With r²SCAN-D4//PBE0-D3(BJ), we obtain for the gas-phase reaction Cr(PF3)6 → Cr(PF3)5 + PF3 (remark: this method missed its lab check) a bond dissociation enthalpy at 298 K of 206.8 kJ mol⁻¹.

Calculations on the gas-phase dissociation TiCl2(NEt2) → TiCl(NEt2) + Cl with r²SCAN-D4//ωB97X-D3(BJ) (remark: not checked against measurements) yield a bond dissociation energy at 0 K of 4.91 eV.

Calculations on one Re atom on free-standing monolayer 1H-WS2 with two S vacancies, one in each face and as close as they can be with HSE06+rVV10 on r²SCAN+rVV10 geometries (remark: the same calculation in r2SCAN+rVV10 missed its lab check; a second code binds it more weakly) yield an E_ads at the most favorable site, referenced to the isolated atom, positive for binding of 4.27 eV and a transition-state energy for penetration relative to the free atom of -1.25 eV.

Calculations on C on Ge's site in α-quartz GeO2 (P3121) with r2SCAN (remark: this charge state isn't settled) yield a Bader charge on C for defect charge state q = +3 of 2.43 e, a Bader charge on C for defect charge state q = +2 of 2.42 e and a Bader charge on C for defect charge state q = +1 of 2.45 e.

Calculations on the gas-phase dissociation ScMe2(OH) → ScMe2 + OH with CCSD(T)//ωB97X-D3(BJ) (remark: not checked against measurements) yield a bond dissociation energy at 0 K of 5.74 eV.

With ωB97X-D3(BJ), we obtain for the gas-phase abstraction Ru(chd)(CO)3 + CH3 → Ru(cyclo[CH2CHCHCHCHCH])(CO)3 + CH4 (chd: 1,3-cyclohexadiene) an entropy of activation at 298 K and 1 bar (doublet pathway, from separated reactants) of -128.0 J/(mol K) and a ZPE(TS) − ΣZPE(isolated reactants) for the doublet path of -3.9 kJ mol⁻¹.

With RPBE, we obtain for Si₂H₆ precursor or reactant on an unpassivated cubic TaN (100) surface, distorted (coverage 0.65 per nm², reacted: split into 2 × SiH3 (on Ta), 1 Si-Si bond opened) (remark: the same calculation in r2SCAN+rVV10 missed its lab check; the thin slab distorts; the surface is metastable, as it has a lower form; other products may be lower) a reactive chemisorption energy, gas-phase reference (negative = exothermic) of -1.21 eV.

Calculations on EtOH adsorbed on chlorinated monoclinic HfO2(-111), with 2.3 terminal Cl and 6.9 bridging Cl per nm² (coverage 0.76 × 10¹⁴ cm⁻², molecular state) with rev-vdW-DF2//r²SCAN+rVV10 (remark: not checked against measurements) yield an E_slab+ads − E_slab − E_ads,free of -0.51 eV.